DFT results

- HfV2N (space group P4/nmm): r2SCAN+SOC E<sub>form</sub> -0.97 eV/atom
- Mo1 Nb2 S8 Ta1 (space group Pmm2, orthorhombic): rev-vdW-DF2 E<sub>form</sub> -1.16 eV/atom
- ordered Si<sub>0.5</sub>Ge<sub>0.1</sub>Sn<sub>0.4</sub> (space group R3m, rhombohedral): DFT (r2SCAN) E<sub>form</sub> 0.12 eV/atom
- ordered Ta<sub>0.5</sub>Nb<sub>0.5</sub>As<sub>0.25</sub>P<sub>1.75</sub> (space group P1, triclinic): SCAN (remark: doubtful: it includes the strain energy of another functional's geometry) E<sub>form</sub> -0.70 eV/atom
- Hf2 Rh1 V3 (space group R-3m, rhombohedral): BLYP E<sub>form</sub> -0.35 eV/atom
- C<sub>8</sub>H<sub>18</sub>N<sub>2</sub>S<sub>4</sub> (space group C2/m, monoclinic): mBEEF (remark: doubtful: it includes the strain energy of another functional's geometry) E<sub>form</sub> -0.14 eV/atom
- Pb4 Se2 Sn1 Te3 (space group Imm2, orthorhombic): LAK E<sub>form</sub> -0.51 eV/atom
- Cd1 Ge1 Se4 Sn2 (space group Pm, monoclinic): r2SCAN+rVV10 E<sub>form</sub> -0.43 eV/atom
- Cu3 Mo1 S4 (space group P-43m, cubic): DFT-PBEsol E<sub>form</sub> -0.38 eV/atom
- Hf2 Nb4 Sc1 Zr1 (space group Cm, monoclinic): TM (remark: doubtful: it includes the strain energy of another functional's geometry) E<sub>form</sub> 0.12 eV/atom
- MgZnHg4Te6 (space group Cm): PET-OMat-S+D3(BJ) (machine-learned potential) E<sub>form</sub> -0.25 eV/atom
- Ba1 O8 Sr1 Zr3 (space group Cm, monoclinic): DFT (LDA) (remark: doubtful: it includes the strain energy of another functional's geometry) E<sub>form</sub> -3.70 eV/atom